Simulation summary

We ran r2SCAN+rVV10 on a surface Si atom (bonded to 3 O, and to S of the adsorbate; 1.4 Å below the adsorbate-free surface's top heavy atom) beside reacted atomic S (turned into HOS (with OH from the slab, on Si)) on hydroxylated α-cristobalite SiO2(101) (single silanols, 4.9 OH/nm²) (adsorbed at a surface density of 0.61 × 10¹⁴ per cm²) (remark: other products may be lower) and found that its smallest bond length d(Si–O) is 1.61 Å, its largest bond length d(Si–O) is 1.63 Å and its length of the Si-S bond to the adsorbed species is 2.13 Å.